Calculated properties

crystal	space group	method	electron Fermi-surface complexity factor from one-shot GW	electron effective mass m* from single-shot GW along the axis of smallest mass [mₑ]	electron effective mass m* from one-shot GW along the axis of largest mass [mₑ]	assured G₀W₀ conduction-band complexity factor	assured conduction-band density of states effective mass in the G0W0 approximation [mₑ]
KNbSe2	Cm	G0W0 from r²SCAN	2.7	1.43	7.28	2.5	4.44
Rb4ZnP2	R-3m, #166	G0W0 from r²SCAN	1	0.28	0.31	1	0.29
PdS2	R-3m, #166	G0W0 from r²SCAN	10.1	0.45	0.56	5.9	1.18
CsBC5	P-6m2, #187	G0W0 from r²SCAN	1	0.49	0.54	1	0.49